Calculated properties

compound & space group & system & theory & remark & net magnetic moment [μB/atom] & expt. \\
\hline
Ti$_2$WCr$_3$ & P4/mmm & - & SCAN & - & 0.59 & - \\
Ti2CrIr & Fm-3m & - & LAK & doubtful & 0.23 & - \\
L10 CoNi & P4/mmm & (110) face, 3.4 Å slab & PBEsol & - & 1.32 & - \\
HfCrFeAl & F-43m & (110) surface, 6.5 Å film & mBEEF & doubtful & 1.12 & - \\
MoRu$_2$Co & P$\bar{6}$m2 & (11$\bar{2}$0) face, 5.4 Å slab & PBEsol & - & 0.45 & - \\
orthorhombic MnNiGe & - & (010) face, 7.3 Å slab & r²SCAN & - & 1.36 & - \\
β-BiFeO$_3$ & Pnma & - & r²SCAN & not the ground state & 1.00 & BiFeO3 (perovskite): saturation moment per atom = 0.01 μB (in a saturating field, 5 K, weak ferromagnetism of canted antiferromagnet, epitaxial film, SQUID magnetometry) \\
Fe$_3$Pt$_2$Pd & P2/m & - & mTASK & - & 1.82 & - \\
Fe$_8$Si & I4/mmm & (100) face, 10.9 Å slab & r²SCAN & - & 2.26 & - \\
MnBiSe2Br & - & (001) film, about 13 Å thick, with In for the outermost Bi & HSE06 & - & 0.80 & - \\
CoCu2 & P2/m & (001) surface, 18.5 Å film & PBEsol & - & 0.53 & - \\
Cs$_2$K$_2$OsO$_4$ & C2/m & (010) face, 12.8 Å slab & r2SCAN+D3(BJ) & - & 0.22 & - \\
FrVTe2 & C2/c & (100) surface, 11.3 Å film & HSE06 & - & 0.50 & - \\
Mn6Co5Ni & Immm & (001) surface, 12.0 Å film & r²SCAN & - & 2.40 & - \\
CuNi$_2$GeO$_6$ & R3 & - & optPBE-vdW & - & 0.30 & - \\
GdCuAl$_4$Ge$_2$ & C2/m & - & r²SCAN & - & 0.88 & - \\
IrCoCuAl & F$\bar{4}$3m & - & optPBE-vdW & - & 0.25 & - \\
TlMnCl$_3$ & Pnma & (001) face, 7.2 Å slab & PBEsol+SOC & - & 1.00 & - \\
MnFeCoNi & I$\bar{4}$m2 & (100) face, 6.9 Å slab & PBEsol & doubtful & 1.12 & - \\
Mn3IrSi & P213 & (110) surface, 8.8 Å film & GAM & - & 2.11 & - \\
CoNi$_2$Cu$_5$ & R3m & (11$\bar{2}$0) face, 3.7 Å slab & r2SCAN+rVV10 & - & 0.41 & - \\
MoW$_3$Co$_2$Ni$_8$Cu$_2$ & I4/mmm & - & PBEsol & - & 0.02 & - \\
Pu4O4I3Cl & I4mm & - & PBEsol & - & 1.67 & - \\
Rh4Ni3Ge & I4/mmm & (100) surface, 9.5 Å film & vdW-DF-C09 & - & 0.23 & - \\